We ran r²SCAN+rVV10 on triclinic B2NdO8Tc in #2 and found that its calculated density is 3.93 g/cm^3 and its ΔE vs. competing phases is 19 meV per atom.

When triclinic Hf2O6Si in #2 is calculated with r2SCAN, the calculated density is 8.38 g/cm^3 and the energy of cohesion is 7.29 eV/atom.

When tetragonal AgBi2I3O2 in #139 is calculated with r²SCAN+rVV10, the calculated density is 7.61 g/cm^3, the ΔE vs. competing phases is 31 meV per atom, the energy of cohesion is 3.15 eV/atom and the Fermi-level density of states is 0.07 per eV per atom.

When ilmenite-type TiSnO3 in R-3 is calculated with r2SCAN, the calculated density is 4.43 g/cm^3, the ΔE vs. competing phases is 11 meV per atom and the energy of cohesion is 5.84 eV/atom.

We ran r2SCAN on trigonal O5TeTm4 in #164 and found that its calculated density is 9.64 g/cm^3 and its ΔE vs. competing phases is 112 meV per atom.

When tetragonal scandium diboride in #141 (no spin) is calculated with r2SCAN, the calculated density is 3.68 g/cm^3, the energy of cohesion is 6.25 eV/atom and the Fermi-level density of states is 0.297 per eV per atom. In experiments on ScB2 (hexagonal, P6/mmm), the density is 3.67 g/cm³.

When monoclinic IrNa2O4 in #14 is calculated with r²SCAN+rVV10, the calculated density is 6.00 g/cm^3, the energy of cohesion is 4.29 eV/atom and the Fermi-level density of states is 0.36 per eV per atom.

When hexagonal NaNi2O6Sr in #187 is calculated with r2SCAN, the calculated density is 4.61 g/cm^3, the ΔE vs. competing phases is 117 meV per atom, the energy of cohesion is 4.35 eV/atom and the Fermi-level density of states is 0.37 per eV per atom.

We ran r²SCAN+D4 on HP-bismuth(III) oxide in #159 and found that its calculated density is 9.88 g/cm^3 and its ΔE vs. competing phases is 31 meV per atom. In the lab, Bi2O3 (α, P21/c) shows a density of 9.2 g/cm³ (directly measured density).

We ran r2SCAN on Na2BiAsO6 in R-3 and found that its calculated density is 6.27 g/cm^3, its ΔE vs. competing phases is 187 meV per atom and its energy of cohesion is 3.76 eV/atom.

When monoclinic CaCu2Sr3 in #6 is calculated with r2SCAN, the calculated density is 3.27 g/cm^3, the ΔE vs. competing phases is 32 meV per atom, the energy of cohesion is 2.57 eV/atom and the Fermi-level density of states is 0.83 per eV per atom.

We ran r2SCAN on ScPd2Si2 in I4/mmm and found that its calculated density is 6.52 g/cm^3, its ΔE vs. competing phases is -4 meV per atom, its energy of cohesion is 5.16 eV/atom and its Fermi-level density of states is 0.51 per eV per atom.

We ran r²SCAN+U on orthorhombic Ni8O17Rb9 in #44 and found that its calculated density is 3.68 g/cm^3 and its ΔE vs. competing phases is 40 meV per atom.

We ran r2SCAN on cubic NiReTi2 in #225 and found that its calculated density is 9.94 g/cm^3, its energy of cohesion is 5.84 eV/atom and its Fermi-level density of states is 0.67 per eV per atom.

When NaLiGeO3 in Pc is calculated with r2SCAN, the calculated density is 3.41 g/cm^3 and the energy of cohesion is 4.52 eV/atom.

When trigonal manganese iodide in #164 is calculated with HSE06, the calculated density is 4.49 g/cm^3. When it is measured, the density is 5.01 g/cm³ (CdI2 type, from X-ray lattice parameters, X-ray diffraction).